First-principles data

Hg3I2Br (space group I4/mmm)
functional: r2SCAN+rVV10
net spin moment: 0.00 μB per atom